Relaxed structures from a DFT study of the reaction Ir(MeCp)(chd)* → Ir(MeCp)* + chd* on Ir(111) precovered with 5.6 NH per nm²

They can include metastable forms and reference structures, such as a clean host or a free molecule. Learned potentials proposed many of the starting structures, and made any amorphous part.

A slab (H9Ir150N9), relaxed in rev-vdW-DF2 with the first 100 atoms held:
168
Lattice="13.643 0 0 -6.8215 11.8152 0 0 0 32.5" pbc="T T F"
Ir 1.364 0.788 6
Ir 4.093 0.788 6
Ir 6.821 0.788 6
Ir 9.55 0.788 6
Ir 12.279 0.788 6
Ir 0 3.151 6
Ir 2.729 3.151 6
Ir 5.457 3.151 6
Ir 8.186 3.151 6
Ir 10.914 3.151 6
Ir -1.364 5.514 6
Ir 1.364 5.514 6
Ir 4.093 5.514 6
Ir 6.822 5.514 6
Ir 9.55 5.514 6
Ir -2.729 7.877 6
Ir 0 7.877 6
Ir 2.729 7.877 6
Ir 5.457 7.877 6
Ir 8.186 7.877 6
Ir -4.093 10.24 6
Ir -1.364 10.24 6
Ir 1.364 10.24 6
Ir 4.093 10.24 6
Ir 6.822 10.24 6
Ir 0 0 8.228
Ir 2.729 0 8.228
Ir 5.457 0 8.228
Ir 8.186 0 8.228
Ir 10.914 0 8.228
Ir -1.364 2.363 8.228
Ir 1.364 2.363 8.228
Ir 4.093 2.363 8.228
Ir 6.822 2.363 8.228
Ir 9.55 2.363 8.228
Ir -2.729 4.726 8.228
Ir 0 4.726 8.228
Ir 2.729 4.726 8.228
Ir 5.457 4.726 8.228
Ir 8.186 4.726 8.228
Ir -4.093 7.089 8.228
Ir -1.364 7.089 8.228
Ir 1.364 7.089 8.228
Ir 4.093 7.089 8.228
Ir 6.821 7.089 8.228
Ir -5.457 9.452 8.228
Ir -2.729 9.452 8.228
Ir 0 9.452 8.228
Ir 2.729 9.452 8.228
Ir 5.457 9.452 8.228
Ir 0 1.575 10.456
Ir 2.729 1.575 10.456
Ir 5.457 1.575 10.456
Ir 8.186 1.575 10.456
Ir 10.914 1.575 10.456
Ir -1.364 3.938 10.456
Ir 1.364 3.938 10.456
Ir 4.093 3.938 10.456
Ir 6.822 3.938 10.456
Ir 9.55 3.938 10.456
Ir -2.729 6.301 10.456
Ir 0 6.301 10.456
Ir 2.729 6.301 10.456
Ir 5.457 6.301 10.456
Ir 8.186 6.301 10.456
Ir -4.093 8.665 10.456
Ir -1.364 8.665 10.456
Ir 1.364 8.665 10.456
Ir 4.093 8.665 10.456
Ir 6.821 8.665 10.456
Ir -5.457 11.027 10.456
Ir -2.729 11.027 10.456
Ir 0 11.027 10.456
Ir 2.729 11.027 10.456
Ir 5.457 11.027 10.456
Ir 1.364 0.788 12.684
Ir 4.093 0.788 12.684
Ir 6.821 0.788 12.684
Ir 9.55 0.788 12.684
Ir 12.279 0.788 12.684
Ir 0 3.151 12.684
Ir 2.729 3.151 12.684
Ir 5.457 3.151 12.684
Ir 8.186 3.151 12.684
Ir 10.914 3.151 12.684
Ir -1.364 5.514 12.684
Ir 1.364 5.514 12.684
Ir 4.093 5.514 12.684
Ir 6.822 5.514 12.684
Ir 9.55 5.514 12.684
Ir -2.729 7.877 12.684
Ir 0 7.877 12.684
Ir 2.729 7.877 12.684
Ir 5.457 7.877 12.684
Ir 8.186 7.877 12.684
Ir -4.093 10.24 12.684
Ir -1.364 10.24 12.684
Ir 1.364 10.24 12.684
Ir 4.093 10.24 12.684
Ir 6.822 10.24 12.684
Ir 13.639 0 14.848
Ir 8.186 0.008 14.894
Ir -1.361 2.355 14.932
Ir 1.365 2.36 14.93
Ir 4.091 2.371 14.89
Ir 6.814 2.361 14.921
Ir 9.549 2.367 14.871
Ir -0.002 4.727 14.857
Ir 2.725 4.736 14.924
Ir 5.453 4.725 14.852
Ir 8.183 4.717 14.924
Ir 10.915 4.717 14.912
Ir -4.093 7.096 14.888
Ir -1.369 7.084 14.924
Ir 1.355 7.095 14.918
Ir 4.101 7.088 14.895
Ir 6.828 7.075 14.901
Ir -0.002 9.438 14.926
Ir -5.455 9.455 14.91
Ir -2.726 9.458 14.878
Ir 2.733 9.455 14.883
Ir 5.458 9.454 14.917
Ir -4.089 11.814 14.922
Ir -1.36 11.807 14.917
Ir 4.091 11.812 14.929
Ir -0.002 1.558 17.131
Ir 8.15 1.602 17.131
Ir 10.896 1.575 17.118
Ir -1.318 3.912 17.128
Ir 6.77 3.911 17.126
Ir -2.732 6.292 17.139
Ir -0.036 6.311 17.147
Ir 2.73 6.311 17.117
Ir 5.498 6.309 17.144
Ir -1.377 8.624 17.136
Ir 6.824 8.614 17.064
Ir -4.134 8.697 17.144
Ir -5.503 11.002 17.132
Ir 0.043 11.034 17.121
Ir 5.499 1.538 17.157
Ir 2.74 1.606 17.153
Ir 1.418 3.91 17.157
Ir 9.551 3.938 17.232
Ir 4.059 3.974 17.159
Ir 8.189 6.337 17.155
Ir 4.16 8.654 17.168
Ir -2.738 11.019 17.22
Ir 2.757 11.026 17.157
Ir 5.401 10.999 17.159
Ir 1.319 8.633 17.306
N 4.097 0.841 18.433
N 9.536 2.285 18.43
N 0.038 4.722 18.389
N 5.451 4.737 18.405
N 9.541 5.576 18.435
N 2.812 7.828 18.429
N -2.729 9.373 18.426
N 1.371 10.32 18.443
N 6.789 11.796 18.394
H 0.05 4.707 19.413
H 5.451 4.745 19.429
H 6.783 11.798 19.418
H 4.1 0.846 19.457
H 9.537 2.256 19.454
H 9.536 5.589 19.459
H 2.838 7.811 19.453
H -2.738 9.356 19.45
H 1.36 10.347 19.467
